[MoO2F3(H2O)]⁻ dissolved in water, distorted octahedral, singlet by ωB97M-V/SMD//B3LYP-D4 with no outer waters -> energy of the highest occupied molecular orbital -10.999 eV, LUMO energy (may be a diffuse state) -0.029 eV, implicit-solvent free energy of solvation -272.1 kJ/mol, electric dipole moment with respect to the center of mass 5.76 D
aqueous [Pt(C6H5N3)(H2O)3]²⁺, square planar, singlet, ligand bound by 1 ring N, protonated at ring N; ligand, in any protonation state: benzotriazole by ωB97M-V/SMD//B3LYP-D4 with no outer waters -> energy of the highest occupied molecular orbital -9.407 eV, LUMO energy (may be a diffuse state) -0.011 eV, implicit-solvent free energy of solvation -825.8 kJ/mol, electric dipole moment with respect to the center of mass 5.41 D
[RhCl2(H2O)4]⁺ cation in water, octahedral, singlet by ωB97M-V/SMD//B3LYP-D4 with no outer waters -> energy of the highest occupied molecular orbital -10.165 eV, LUMO energy (may be a diffuse state) -0.680 eV, implicit-solvent free energy of solvation -364.3 kJ/mol, electric dipole moment with respect to the center of mass 11.55 D
[Pd(NO3)(OH)(H2O)2] in water, square planar, singlet, ligand bound by 1 O; ligand, in any protonation state: nitrate by ωB97M-V/SMD//B3LYP-D4 with no outer waters -> energy of the highest occupied molecular orbital -9.746 eV, LUMO energy (may be a diffuse state) -0.145 eV, implicit-solvent free energy of solvation -116.6 kJ/mol, total dipole μ_tot 11.91 D
aqueous C3H5N2⁺ ion, singlet, protonated at ring N ×2; ligand, in any protonation state: imidazole by ωB97M-V/SMD//B3LYP-D4 with no outer waters -> energy of the highest occupied molecular orbital -9.992 eV, LUMO energy (may be a diffuse state) 1.126 eV, implicit-solvent free energy of solvation -263.1 kJ/mol, electric dipole moment with respect to the center of mass 2.12 D
[Ca(C3H2O4)(H2O)7] in water, square antiprismatic, singlet, ligand bound by 1 carboxyl O; ligand, in any protonation state: malonate by ωB97M-V/SMD//B3LYP-D4 with no outer waters -> energy of the highest occupied molecular orbital -9.708 eV, LUMO energy (may be a diffuse state) 0.494 eV, implicit-solvent free energy of solvation -275.4 kJ/mol, total dipole μ_tot 22.48 D
aqueous species MnF4²⁻, tetrahedral, sextet by ωB97M-V/SMD//B3LYP-D4 with no outer waters -> energy of the highest occupied molecular orbital -8.671 eV, LUMO energy (may be a diffuse state) 0.941 eV, implicit-solvent free energy of solvation -866.1 kJ/mol, electric dipole moment with respect to the center of mass 0.03 D
[La(C6H4O2)(H2O)7]⁺ cation in water, capped square antiprismatic, singlet, ligand bound by 2 phenolic O; ligand, in any protonation state: catecholate by ωB97M-V/SMD//B3LYP-D4 with no outer waters -> energy of the highest occupied molecular orbital -7.229 eV, LUMO energy (may be a diffuse state) 0.361 eV, implicit-solvent free energy of solvation -443.8 kJ/mol, electric dipole moment with respect to the center of mass 19.81 D
[TiCl(H2O)5]²⁺ in aqueous solution, octahedral, doublet by ωB97M-V/SMD//B3LYP-D4 with no outer waters -> energy of the highest occupied molecular orbital -9.695 eV, LUMO energy (may be a diffuse state) -0.102 eV, implicit-solvent free energy of solvation -1033.0 kJ/mol, electric dipole moment with respect to the center of mass 16.95 D
aqueous species RuF(OH)5²⁻, octahedral, triplet by ωB97M-V/SMD//B3LYP-D4 with no outer waters (remark: a species may have a lower form) -> energy of the highest occupied molecular orbital -8.614 eV, LUMO energy (may be a diffuse state) 0.031 eV, implicit-solvent free energy of solvation -947.4 kJ/mol, electric dipole moment with respect to the center of mass 4.53 D
[Ir(NH3)(H2O)5]³⁺ in aqueous solution, octahedral, singlet by ωB97M-V/SMD//B3LYP-D4 with no outer waters -> energy of the highest occupied molecular orbital -10.516 eV, LUMO energy (may be a diffuse state) 0.258 eV, implicit-solvent free energy of solvation -1964.8 kJ/mol, electric dipole moment with respect to the center of mass 3.76 D
aqueous species MoOF6²⁻, pentagonal bipyramidal, singlet by ωB97M-V/SMD//B3LYP-D4 with no outer waters -> energy of the highest occupied molecular orbital -11.119 eV, LUMO energy (may be a diffuse state) -0.121 eV, implicit-solvent free energy of solvation -832.3 kJ/mol, electric dipole moment with respect to the center of mass 2.33 D